First-principles data

formula & system & theory & remark & Ir 4f7/2 core-electron binding energy (CEBE) from E$_{F}$ on a scale anchored to one measured line [eV] & Ir 4f7/2 chemical shift referenced to the substrate's own Ir 4f7/2 line [eV] \\
\hline
Ir(111) slab with a p(2×2) array of O adatoms in threefold fcc positions (¼ monolayer) & surface Ir atom (bonded to 9 Ir, and to C of the adsorbate; 1.2 Å below the adsorbate-free surface's top heavy atom) beside the adsorbed product of the step Pt(MeCp)Me3 → C9H15Pt* + H* (Pt(MeCp)Me3 dissociates at a C-H bond of the ring's methyl), surface concentration Γ = 0.98 nm⁻² & PBEsol ΔSCF on r2SCAN+rVV10 geometries & its lab check passed, but had no case like this; the product may have lower forms & 60.37 & -0.43 \\